Formula & Symmetry & System & Theory & Remark & Result \\
\hline
cerium(IV) oxide (CeO2) & Fm-3m & CaF2-type, under pure shear stress on (111) along [11-2] & DFT (r2SCAN) & not checked against measurements; approximate; only a few wavevectors were tested & ideal strength (true stress, limited by phonon instability) 12.7 GPa; γ_eng at first instability 17.6 % \\
gas-phase dissociative electron attachment e⁻ + Nb(O)Me → NbMe⁻ + O & - & - & r2SCAN-D4//ωB97X-D3(BJ) & not checked against measurements; a ground state's spin is unsure & thermodynamic threshold energy at 0 K 7.12 eV \\
dissociative ionization of gaseous CS by electron impact to form C⁺ + S + 2 e⁻ & - & - & PBE0-D3(BJ)//ωB97X-D3(BJ) & not checked against measurements & thermodynamic threshold energy at 0 K 18.72 eV \\
10-cation-layer free-standing (110) slab of NaCl-type MgO (Fm-3m) & - & 2×2 supercell, 1 NH3 adsorbed on each surface per 50 Å² cell & LDA on r2SCAN+rVV10 geometries & not checked against measurements; sensitive to the arrangement of H & magnitude of the vacuum-level step across the film 0.00 eV \\
amorphous In-Ga-Zn-O (In:Ga:Zn = 1:1:4) & - & O atom (bonded to 1 In, 1 Ga and 3 Zn; to 1 In, 1 Ga and 2 Zn without the defect; 3.31 Å from the defect) at interstitial H (charge +1; as a hydroxyl; nearest metals Zn at 2.3 Å, Zn at 2.4 Å, Zn at 2.4 Å, In at 2.5 Å and Zn at 2.6 Å) & DFT (r2SCAN) & such values missed their lab check; a learned potential made the glass; includes a lasting rearrangement of the glass & C_Q(¹⁷O) -2.12 MHz; quadrupolar asymmetry 0.82 \\
bare (110) face of tungsten & - & reaction Mo(PhEt)2 → C16H19Mo* + H* (by C-H scission; Mo(PhEt)2 = bis(ethylbenzene)molybdenum) at a full inhibitor layer of trimethoxy(propyl)silane (bound by Si(nPr)(OMe)3 → SiC5H13O2* + CH2O* + ½ H2; 2.0 per nm²), less one molecule per cell,, supercell area of 1.48 nm² & optB88-vdW//r2SCAN+rVV10 & not checked against measurements; from a constrained structure, not a true saddle; the reference layer relaxed to a lower form & apparent activation energy relative to the separated reactants -1.06 eV; ETS − EIS, with the adsorbed state as initial state (IS) 0.02 eV; ΔETS, inhibited minus uninhibited surface, each at its best site 1.83 eV \\
gas-phase ion-pair formation e⁻ + AlMe(OEt) → AlMe⁺ + OEt⁻ + e⁻ & - & - & B2GP-PLYP-D3(BJ)//ωB97X-D3(BJ) & not checked against measurements & thermodynamic threshold energy at 0 K 9.48 eV \\
gaseous Mo(EtCp)⁻ & - & septet, anion of: (ethylcyclopentadienyl)molybdenum & ωB97M-V//ωB97X-D3(BJ) & the singlet is spin-contaminated, so the true gap may differ much & electronic energy of the singlet relative to the septet 0.65 eV \\
splitting of Al(CH3)I2* into AlI2* and CH3* on the Al3Ta(110) surface with aluminum as the outermost layer & - & - & optB88-vdW//rev-vdW-DF2 & the same calculation in rev-vdW-DF2 missed its lab check; the saddle has no imaginary mode on a rigid slab & activation energy (Ea) relative to the adsorbed reactant state 0.71 eV; transition-state energy relative to the gas-phase reactant -1.46 eV \\
the gas-phase ion-pair formation e⁻ + SiCl2(OMe2) → SiCl(OMe2)⁺ + Cl⁻ + e⁻ & - & - & B2GP-PLYP-D3(BJ)//ωB97X-D3(BJ) & not checked against measurements & thermodynamic threshold energy at 0 K 6.66 eV \\
pair of neutral Mg and Pd atoms in vacuum & - & lowest state found, classical two-body scattering using the repulsive portion of V(R), COM collision energy & scalar-relativistic CCSD(T) & not checked against measurements & σm at 100 eV 3.57 Å²; σm at 300 eV 2.13 Å² \\
(2×1)-reconstructed Si(100) carrying one H on every dimer atom & - & etch step (*Si)2(*SiH)GeH + F2(g) → (*Si)(*SiH)GeHF + *SiF (F2 breaking the Ge-Si back bond; Ge in place of the reacting Si atom), cell area 1.18 nm² & r2SCAN+rVV10 & - & product-state length of the new Ge-F bond 1.75 Å; product-state length of the new Si-F bond 1.63 Å \\
SiH2(NHtBu)2 adsorbed on bare cubic TaN(100), distorted & - & molecular adsorption, coverage 0.65 nm⁻² & r2SCAN+rVV10 & the thin slab distorts; the surface is metastable, as it has a lower form & net QTAIM charge of the adsorbate 0.18 e; ΔΦ -0.89 eV \\
alpha-aluminium oxide & - & La substitutional on Al & DFT (r2SCAN) & - & nearest-neighbour La–O distance, charge state +1 2.13 Å; displacement of La from the lattice site in charge state +1 0.54 Å; nearest-neighbour La–O distance, charge state 0 2.13 Å; displacement of La from the lattice site in charge state 0 0.56 Å \\
2H-MoSe2 & P63/mmc & Sb on Mo's site & hybrid DFT (HSE06) & this method missed its lab check on levels & ZPL (e⁻ capture at q = 0) 0.94 eV; Franck-Condon shift dFC for capture of an electron by a center of charge 0 0.05 eV; PL band maximum ħω_max for radiative capture of a CBM electron in charge state 0 0.89 eV; PL FWHM (300 K, electron capture, initial charge 0) 0.12 eV \\
amorphous In2O3 (a-In2O3) & - & O atom (bonded to 4 In; 3.79 Å from the defect) at an O vacancy holding two H (charge 0; as two H on metals; the missing O was bonded to 4 In; nearest metals In at 1.8 Å, In at 2.4 Å, In at 2.5 Å, In at 3.1 Å and In at 3.7 Å) & LAK on r2SCAN geometries & such values missed their lab check; a learned potential made the glass & C_Q(¹⁷O) -2.53 MHz \\
GaAs & F-43m & slip by 1/2[1-10] on (111), in the shuffle set & DFT (r2SCAN) & - & magnitude of the slip displacement vector 4.008 Å \\
amorphous Si4O5N2 & - & reaction Si-O + HF → Si-F + H-O of one molecule with one Si-O bond, at one 1.62 Å bond picked as typical, with the attacked Si bonded to 4 O, and the leaving O to 2 Si at an angle of 131° to the bond, at the transition state & r2SCAN+rVV10 & a learned potential made the glass & imaginary vibrational frequency with the remaining glass atoms frozen 233 cm^-1; separation between the Si under attack and the departing O 1.77 Å; d(Si–F) between the attacked atom and the F from the molecule 1.93 Å; F–H distance (F from the molecule, H the transferred atom) 1.37 Å; separation between the departing oxygen and the hydrogen being transferred 1.06 Å \\
amorphous In-Ga-Zn-O (In:Ga:Zn = 2:1:1) & - & O atom (bonded to 2 In, 1 Ga and 1 Zn at 1.85 to 2.31 Å), pristine, quenched model 4 & HSE06 on r2SCAN geometries & such values missed their lab check; a learned potential made the glass; the sign means little, as η is near 1 & C_Q(¹⁷O) -2.25 MHz \\
gas-phase dissociative electron attachment e⁻ + HfI(NMe2)3 → HfI(NMe2)2⁻ + NMe2 & - & - & ωB97M-V//ωB97X-D3(BJ) & not checked against measurements & thermodynamic threshold energy at 0 K 3.77 eV \\
beta-trisilicon tetranitride & - & C-O pair (C_{N}–O_{i}), defect charge +2, S = 1/2, N position (3 × Si, d_avg = 1.73 Å), ~C1 point symmetry & r2SCAN on HSE06 geometries & - & total net spin on carbon atoms 0.70 electrons; total net spin on nitrogen atoms 0.17 electrons; total net spin on oxygen atoms 0.05 electrons; total net spin on silicon atoms 0.08 electrons \\
3R-MoS2 & R3m & Cr on Mo's site, in the growth that favours it most, with chemical potentials relative to the elements of -2.66 eV for Cr and -2.97 eV for Mo & r2SCAN+rVV10 with HSE06 band edges & not checked against measurements & E_form at the VBM (q = 0) 0.84 eV; E_form at the VBM (q = -1) 1.89 eV; E_form at the VBM (q = -2) 3.47 eV; formation energy with the Fermi level at midgap 0.84 eV \\
substitutional Al atom in the top layer of Mo(110) & - & - & BEEF-vdW on rescaled rev-vdW-DF2 geometries & the same calculation in rev-vdW-DF2 missed its lab check on pure metals & substitutional formation energy E_form (Al supplied by solid aluminum, Mo removed to solid molybdenum) -1.28 eV; ΔE_seg (this site minus the equivalent site at 4.4 Å depth) -0.69 eV \\
an isolated pair of neutral N and Zn atoms & - & lowest electronic state found, relative to the separate atoms & scalar-relativistic ωB97M-V & not checked against measurements & pair potential V(r) at r = 0.125 Å 10068.2 eV; pair potential V(r) at r = 0.15 Å 7262.3 eV; pair potential V(r) at r = 0.2 Å 4112.2 eV; pair potential V(r) at r = 0.25 Å 2554.0 eV; pair potential V(r) at r = 0.3 Å 1709.0 eV; pair potential V(r) at r = 0.35 Å 1198.8 eV \\
gas-phase dissociative ionization e⁻ + SiF(OMe)2 → SiF(OMe)⁺ + OCH3 + 2 e⁻ & - & - & PBE0-D3(BJ)//ωB97X-D3(BJ) & not checked against measurements & thermodynamic threshold energy at 0 K 12.14 eV \\
the aqueous cleavage of the Si-Cl bond of Si(OSiH3)3-Cl (a cluster model of SiO2 with leftover Cl) by HF & - & 3 further explicit waters, etchant at 1 mol/L, direct path with no adduct & ωB97M-V/SMD//B3LYP-D4 & this method missed its lab check; the change with temperature is unreliable & activation free energy at 80 °C (largest rise from the reactants or any earlier minimum) 62.2 kJ/mol; log10 of the per-bond transition state theory rate in s⁻¹ at 80 °C in 1 M etchant 3.7 \\
α-quartz silicon(IV) oxide & - & Fe substitutional on Si, charge 0, spin 2, about C2 symmetry, nucleus: O with 2 Si at 1.61 Å, 4.03 Å from the atom with the most spin, mean of 2 alike & DD-PBE0 on HSE06 geometries & - & isotropic ¹⁷O HFCC -0.32 MHz; oxygen-17 anisotropic hyperfine constant b, defined by A∥ = a + 2b -0.35 MHz; ¹⁷O quadrupole coupling constant -5.27 MHz; spin density integrated over the atom's Voronoi cell 0.004 electrons \\
gas-phase reaction NH3 + SiCl(OSiH3)3 → HCl + Si(NH2)(OSiH3)3 & - & second reactant: a molecular model of a chloride; surface modeled: silica & ωB97X-D3(BJ) & - & entropy change of the reaction at 298 K and 1 bar -9.9 J/(mol K); ΔZPE_rxn -7.6 kJ/mol \\
clean anatase TiO2 (101) slab & - & etch step HCl(g) → Cl (on 1 Ti) + H (on 1 O) (HCl splitting its H-Cl bond, starting over Ti and O), cell area 1.16 nm² & r2SCAN+rVV10 & - & zero-point energy contribution to the activation energy from the adsorbed state -0.05 eV; ZPE correction to ETS (referenced to separated reactants) 0.00 eV; ZPVE correction to the adsorption energy before reaction 0.05 eV; ZPVE correction to ΔE_rxn (product relative to separated reactants) 0.12 eV \\
hydroxylated m-ZrO2(-111) (4.5 bridging OH/nm²) after adsorption of 1.5 HCl/nm² & - & removal of one surface atom as H2O(g), cell area 1.33 nm² & rev-vdW-DF2//r2SCAN+rVV10 & not checked against measurements; a rebuilt layer, which a real surface needn't reach; an upper bound & energy of removal at the most favourable site found, using surface ligands where any are needed 1.07 eV \\
Ni5Al3 & Cmmm & Ni vacancy, site of multiplicity 2 and symmetry mmm, with the a axis shorter than b & RPBE + dilute-defect thermodynamics & the same calculation in r2SCAN missed its lab check on diffusion in compounds & E_f^eff (300 °C, stoichiometric) 1.24 eV; effective formation energy at 300 °C with 0.2 at.% excess Al 1.09 eV; effective formation energy at 300 °C with 0.2 at.% excess Ni 1.40 eV \\
Ni2ZnGe & Fm-3m & - & PBEsol + Boltzmann transport & the same calculation in r2SCAN missed its lab check; the mean free path is too short for Boltzmann transport to be reliable & phonon-limited electron mean free path at 295 K, calculated as ρλ divided by the phonon-limited resistivity 4.32 nm; current-weighted electron mean free path at 295 K 5.72 nm \\